Crystal  Space group  System  Functional  Remark  Result  experiment
α-Na2S2  P-62m  (11-22) surface  r²SCAN+rVV10  -  surface energy γ 0.46 J m-2  -
triclinic Cr$_2$O$_{24}$P$_4$PbSn$_3$ (112) surface  P1, triclinic  -  r²SCAN+rVV10  -  ionization potential (semilocal DFT) 8.45 eV; semi-local DFT electron affinity (EA) 6.02 eV  -
cubic InOs$_2$Ta  Fm$\bar{3}$m, cubic  -  r²SCAN  -  ρ$_{calc}$ 17.37 g/cc; energy above the convex hull of competing phases 71 meV atom⁻¹; cohesive energy E$_c$ 6.74 eV/atom; N(E$_F$) 0.03 per eV per atom  -
monoclinic IrMoPd  P2/m, monoclinic  -  r²SCAN  -  formation energy from the elements -0.23 eV/atom  -
triclinic C$_{17}$RbSc$_{22}$  P$\bar{1}$, triclinic  -  r²SCAN  -  formation energy from the elements -0.52 eV/atom  -
rhombohedral Al$_2$O$_3$  R$\bar{3}$, rhombohedral  -  r²SCAN  -  bulk modulus 236 GPa  Al2O3 (R-3c): bulk modulus = 250 GPa (ceramic, 293 K, 99.8% Al2O3, 0.2% MgO, 96% dense)
cubic As$_8$Zr$_7$  Fm$\bar{3}$m, cubic  -  r²SCAN  -  modulus of rigidity 66 GPa; Young's modulus 164 GPa  -
hexagonal B$_8$Pb$_2$Sc$_2$Zr$_3$  P$\bar{6}$m2, hexagonal  -  PBEsol  -  magnetization M 0.00 μB/atom  -
Ag2MgSn3Se2S6  R-3m  (01-15) surface  r²SCAN  may be polar  surface energy γ 0.49 J m-2  -
monoclinic Ag$_3$TaTe$_4$  Pm, monoclinic  -  HSE06  -  theoretical VBM–CBM gap 0.00 eV  -
rhombohedral Hf$_2$Li$_6$N$_8$SrZr$_2$  R$\bar{3}$m, rhombohedral  -  r²SCAN  -  volume per atom 10.9 A^3/atom  -
rhombohedral Rb13LiAg7Tb7Cl42  No. 146  -  HSE06  4f levels left out  theoretical smallest direct band-gap energy E$_g$,dir 5.25 eV  -
trigonal BaK$_2$O$_2$  P$\bar{3}$m1, trigonal  -  r²SCAN+rVV10  -  bulk modulus 44 GPa  -
tetragonal Pd$_2$Ru$_3$Ta$_4$ (001) surface  I4/mmm, tetragonal  -  the study of adsorption in HSE06+D4 (starting from r²SCAN's structures)  -  ΔE_H* (HSE06+D4) -0.24 eV; ΔE$_{ads}$(CO) at the HSE06-D4 level -0.93 eV; difference in adsorption energies (H minus CO) at the HSE06-D4 level 0.69 eV  -
tetragonal As$_2$CsRu$_8$Si$_6$  P4/mmm, tetragonal  -  r²SCAN  -  magnetization M 0.00 μB/atom  -
orthorhombic BaHfO$_8$Sr$_3$Ti  Amm2, orthorhombic  $\mathrm{La_{Sr}}$ center  the study of a defect (r²SCAN, against HSE06's band edges, with one trapped carrier's self-interaction removed)  -  defect formation energy E$_f$ (E$_F$ at midgap, most favorable chemical potentials) -1.85 eV  -
monoclinic Hg$_2$SSe$_3$Zn$_2$  Pc, monoclinic  -  r²SCAN+rVV10  -  formation energy from the elements -0.53 eV/atom  -
corundum-type V2O3  R-3c  -  r²SCAN+rVV10  -  formation energy from the elements -2.70 eV/atom  formation enthalpy = -1218.8 kJ/mol, or -2.5264 eV/atom (hexagonal, 298 K)
orthorhombic As$_2$CdIn$_2$MgTe$_2$  Pmn2$_1$, orthorhombic  -  r²SCAN  -  modulus of rigidity 20 GPa; Young's modulus 52 GPa  -
orthorhombic B$_2$Co$_2$Fe$_3$ (101) surface  Cmmm, orthorhombic  -  r²SCAN  -  surface energy γ 2.43 J m-2  -
orthorhombic Al$_2$N$_4$SiZn  Pmn2$_1$, orthorhombic  start: r²SCAN  GW (G0W0 from r²SCAN)  -  theoretical VBM–CBM gap 5.77 eV  -
LiZr2O2  R-3m  -  r²SCAN  -  bulk modulus 115 GPa  -
hexagonal BRu  P6$_3$/mmc, hexagonal  -  r²SCAN  -  modulus of rigidity 128 GPa; Young's modulus 339 GPa  -
Co2Ge3  P-3m1  -  r²SCAN  -  volume per atom 13.6 A^3/atom  -
orthorhombic CuLi$_4$Mg$_2$Rb$_5$S$_9$TeZn$_3$  Imm2, orthorhombic  -  DD-r²SCANH with spin-orbit coupling  -  theoretical VBM–CBM gap 3.11 eV  -
orthorhombic CrSiTb  Pnma, orthorhombic  -  r²SCAN  -  ρ$_{calc}$ 6.73 g/cc; energy above the convex hull of competing phases 40 meV atom⁻¹; N(E$_F$) 0.12 per eV per atom  -
cubic Cu$_2$ZnZr (331) surface  Fm$\bar{3}$m, cubic  -  r²SCAN  -  surface energy γ 1.88 J m-2  -
tetragonal FLiMgO  P4/nmm, tetragonal  -  r²SCAN  -  bulk modulus 118 GPa  -
orthorhombic Mo$_2$Te$_6$W  Pmn2$_1$, orthorhombic  -  r²SCAN+rVV10  -  formation energy from the elements -0.23 eV/atom  -
hexagonal AlBaGe  P$\bar{6}$m2, hexagonal  -  r²SCAN  -  bulk modulus 48 GPa  -
tetragonal BiLaOSe$_2$  P4/nmm, tetragonal  -  HSE06 with spin-orbit coupling  -  ΔE$_g$ (smallest vertical gap minus band gap, HSE06 with SOC) 0.00 eV; E$_g$(HSE06) − E$_g$(HSE06+SOC) 0.59 eV  -
CsSn9Se12S6  P-3m1  -  r²SCAN+rVV10  -  area fraction of the dominant facet family in the Wulff shape 60 %; equilibrium crystal shape (ECS) flatness 3.72; elongation of the equilibrium crystal shape 1; formation energy at a particle size of 5 nm -0.447 eV/atom  -